DFT (r2SCAN) run on SrZn2F6 (C2/m), neutral Zn vacancy, 36-atom cell finished: largest spin moment on one atom = 0.271 μB
BEEF-vdW run on RbMoBr6 (R-3m) finished: net magnetic moment = 0.12 μB per atom
rVV10 run on Hf5S3Se5Te2 (P3m1), phosphorus substitutional on selenium (site 2 of 5), substituted fraction x = 1/15 finished: substitution energy = 1.14 eV
DFT (r2SCAN) run on VAu4 (Fmmm), neutral H interstitial, 30-atom cell finished: largest shift of a host atom = 0.166 Å
r²SCAN+SOC run on BaSr(110) surface (Fd-3m), thickness t = 10.1 Å finished: work function = 2.45 eV
DFT (PBEsol) run on cubic SrTiO3 (Pm-3m), Rh substituting for Sr, 1 in 8 (remark: doubtful: the cell's symmetry or starting geometry may have kept it from a lower structure) finished: net spin moment of the cell = 3 μB, largest spin moment on one atom = 2.294 μB
vdW-DF3-opt1 run on Na3LiS4 (C222) finished: formation energy = -0.89 eV per atom
GAM run on AuAl8 (I4/mmm), (100) surface, 8.5 Å film finished: surface energy = 1.84 J/m²